DD-r2SCANH run on dilithium metasilicate [No. 20] finished: DD-r2SCANH minimum direct gap minus fundamental gap = 0.21 eV
DD-r2SCANH with spin-orbit coupling run on CsRbTe2 [No. 26] finished: DD-r2SCANH minimum direct gap minus fundamental gap = 0.07 eV
DD-r2SCANH with spin-orbit coupling run on NaGe2N3 [Cmc21] finished: DD-r2SCANH minimum direct gap minus fundamental gap = 0.13 eV
DD-r2SCANH with spin-orbit coupling run on CdSb2O6 [No. 162] finished: DD-r2SCANH minimum direct gap minus fundamental gap = 0.35 eV